DFT results

With DFT (PBEsol), we obtain for AlTbLi₂ (Fm3̄m) (temperature: 300, doping: 20) (remark: 4f levels left out) a conductivity mass with 10²⁰ electrons per cm³ at 300 K of 0.27 mₑ, a complexity factor with 10²⁰ electrons per cm³ at 300 K of 9.0, a conductivity mass with 10²⁰ holes per cm³ at 300 K of 0.38 mₑ and a complexity factor with 10²⁰ holes per cm³ at 300 K of 4.5.

With r2SCAN meta-GGA, we obtain for Mo₄K₂O₁₃ (P6) an electronic permittivity of 4.44, a lowest optical vibration at Γ of 13 cm⁻¹, a highest vibration at Γ, with the longitudinal shift of 960 cm⁻¹ and a mean frequency of the polar vibrations of 91 cm⁻¹.